Calculations on gaseous SiCl2(SH) (name: dichloro(sulfanyl)silicon) with ωB97M-V//ωB97X-D3(BJ) (remark: not checked against measurements) yield an IP_vert of 8.48 eV, an adiabatic IE of 7.29 eV, an E(neutral) − E(anion) with both at the neutral equilibrium geometry of 1.76 eV, an AEA of 2.78 eV and a VDE of the anion of 3.60 eV.

With r2SCAN+rVV10, we obtain for the band of the antisymmetric C-H stretch of CH3 bonded to N (mixed with the antisymmetric C-H stretch of CH3 bonded to Si; the lower in wavenumber of 2 such; one mode per cell) at the reacting site before the step O-H* + O-SiMe2(NMe2)* → (O)2SiMe2* + HNMe2 (earlier: SiMe2(NMe2)2 binds at O-H and loses NMe2 as HNMe2) on amorphous SiO2 surface with 4.1 OH groups per nm² (in-plane cell area of 1.5 nm²) (remark: not checked against measurements; one small patch, and a learned potential made the glass) a surface-normal component of the infrared intensity per cell of 2.7 km/mol.

Calculations on wurtzite Al0.67Sc0.33N alloyed with Hf at 4.17% of the metal sites and C at 4.17% of the non-metal sites (zero stress, one Al30Sc16Hf2C2N46 special quasirandom structure (SQS)) with r2SCAN+rVV10 yield a static dielectric tensor component ε11 = ε22 at constant strain (3 ∥ c) of 9.85 and a static k value along c at fixed strain of 14.96.

Calculations on gaseous SiH3F with ωB97X-D3(BJ) yield a dipole moment of 1.32 D.